Computed values

crystal & case & theory & remark & result \\
\hline
methyl-terminated OSG (SiCOH) with Me/Si ≈ 0.67 (Si$_{27}$C$_{18}$O$_{45}$H$_{54}$ cell) & reaction Si-CH3 + HCl → Si-Cl + CH4 of one molecule with one Si-CH3 bond, at one 1.83 Å Si–C linkage selected for a low-energy saddle point, target Si bonded to 3 O and 1 C, leaving C to 3 H and 1 Si, with Si–C–X angles of 111°, 111° and 111° & r2SCAN+rVV10 & this method missed its lab check on reaction energies; the glass is a bond-switching model & Δ$_r$G at 25 °C and gas partial pressures of 1 bar each, with the by-product released as a gas -0.84 eV; Δ$_r$G at 400 °C and gas partial pressures of 1 bar each, with the by-product released as a gas -0.77 eV; Δ$_r$G at 900 °C and gas partial pressures of 1 bar each, with the by-product released as a gas -0.64 eV \\
H-containing amorphous SiOCN (11 at.% H, simulated as Si$_{40}$O$_{40}$N$_{18}$C$_{10}$H$_{14}$) & reaction Si-O + HF → Si-F + H-O of one molecule with one Si-O bond, single site chosen for low product energy, bond length: 1.64 Å, attacked Si coordination: 3 O + 1 C, leaving O coordination: 2 Si, bond angle at that O: 144° & r2SCAN+rVV10 & this method missed its lab check on reaction energies; the glass is a bond-switching model & change in Gibbs free energy on reaction at 1 bar per gaseous species and 25 °C -0.92 eV; change in Gibbs free energy on reaction at 1 bar per gaseous species and 400 °C -0.37 eV; change in Gibbs free energy on reaction at 1 bar per gaseous species and 900 °C 0.34 eV \\